First-principles data

Crystal & Case & Method & Remark & Result \\
\hline
clean Ru(0001) & reaction Hf(NEtMe)4 → C12H31HfN4* + H* (by C-H scission; Hf(NEtMe)4 = tetrakis(ethylmethylamido)hafnium) at a full inhibitor layer of 3-hexyne (bound by hexyne → C6H9* + ½ H2; 3.2 per nm²), less one molecule per cell,, 1.57 nm² periodic slab model & r2SCAN+rVV10 & not checked against measurements; a product has no bond to the surface, and might desorb & reaction energy to the adsorbed products, relative to the separated reactants -0.25 eV \\
reaction MoO2(CH3C(O)CHC(CH2)O)(acac)* → MoO2(acac)* + CH3C(O)CHC(CH2)O* on Mo(111) & acac: acetylacetonate & rev-vdW-DF2 & this method puts whole depositions too far uphill & reaction energy E$_{rxn}$, non-interacting separate adsorbates -0.48 eV \\